Calculated properties

At the r2SCAN+rVV10 level, tetragonal KYBe4N4 (space group P4/nbm, #125) shows an E_form of -1.25 eV atom⁻¹.
According to r2SCAN, hexagonal Sr2AgZn2P3 (space group P63mc, #186) has an E_form of -0.72 eV atom⁻¹.
According to r2SCAN, tetragonal TmIrH2 (space group P4/mmm, #123) has an E_form of -0.63 eV atom⁻¹.
According to r2SCAN, ScNi2CuZn2 (space group P6/mmm) has an E_form of -0.30 eV atom⁻¹.
According to r2SCAN, triclinic Ra2BaUO6 (space group P-1, #2) has an E_form of -3.19 eV atom⁻¹.
According to r2SCAN, Ti3CdH (space group Pm-3m) has an E_form of -0.18 eV atom⁻¹.
According to r2SCAN, C15 ThMg2 has an E_form of 0.00 eV atom⁻¹. Experimentally, ThMg2 (phase not stated) has a formation enthalpy of -7.5 kcal/mol (298 K).
According to r2SCAN, NaLiTa2O6 (space group Pmn21) has an E_form of -2.90 eV atom⁻¹.
According to r2SCAN+rVV10, monoclinic CsCu3TiS4 (space group P2, #3) has an E_form of -0.99 eV atom⁻¹.
At the r2SCAN level, rhombohedral Ni3GaAl (space group R-3m, #166) shows an E_form of -0.44 eV atom⁻¹.
At the r2SCAN level, KLi(N3)2 (space group C2/m) shows an E_form of -0.13 eV atom⁻¹.
At the r2SCAN+rVV10 level, InTaS2 (space group P-3m1) shows an E_form of -0.97 eV atom⁻¹.
At the r2SCAN+rVV10 level, rhombohedral K2LiDyBr6 (space group R3, #146) shows an E_form of -1.97 eV atom⁻¹.
At the r2SCAN level, hexagonal FeVN2 (space group P63/mmc, #194) shows an E_form of -0.66 eV atom⁻¹.
According to r2SCAN+U, Cs2LiNiF6 (space group C2/m) has an E_form of -2.68 eV atom⁻¹.
According to r2SCAN+U, NiMn3O5 (space group Cmcm) has an E_form of -1.77 eV atom⁻¹.
According to r2SCAN+D4, triclinic (H2SO4)2(N3S4)(HSO4) (space group P1, #1) has an E_form of -0.79 eV atom⁻¹.
At the r2SCAN level, cubic Li2CdGe (space group Fm-3m, #225) shows an E_form of -0.25 eV atom⁻¹.
At the r2SCAN+U level, triclinic Li2V5O12 (space group P1, #1) shows an E_form of -2.39 eV atom⁻¹.
According to r2SCAN, monoclinic Li2ZrBr4Cl2 (space group C2/c, #15) has an E_form of -1.83 eV atom⁻¹.
At the PBE level, tetragonal Ti2Co2GeSb (space group I-42d, #122) shows an E_form of -0.55 eV atom⁻¹.
According to r2SCAN, CaSn(BO3)2 (space group P63/m) has an E_form of -2.62 eV atom⁻¹.
According to r2SCAN+D4, rhombohedral LiBi3O6 (space group R3, #146) has an E_form of -1.33 eV atom⁻¹.
At the r2SCAN level, tetragonal Mg2Ag3 (space group P42/m, #84) shows an E_form of -0.13 eV atom⁻¹.
At the PBE level, WP2 (space group C2/m) shows an E_form of -0.39 eV atom⁻¹.
At the r2SCAN+D4 level, (Cl2O)(Cl2)2·H2O (space group P21) shows an E_form of -0.32 eV atom⁻¹.
According to r2SCAN, orthorhombic Cu2SiTe3 (space group C222, #21) has an E_form of -0.09 eV atom⁻¹.
According to r2SCAN, Ni2GaOF5 (space group I41md) has an E_form of -2.27 eV atom⁻¹.
According to r2SCAN, ZrHgZn (space group P63/mmc) has an E_form of -0.25 eV atom⁻¹.
According to r2SCAN, CoBe2Al (space group Fm-3m) has an E_form of -0.11 eV atom⁻¹.
At the r2SCAN level, Fe2Ir (space group Cmcm) shows an E_form of -0.16 eV atom⁻¹.
According to r2SCAN, Ba3Fe2TiO9 (space group P3m1) has an E_form of -2.59 eV atom⁻¹.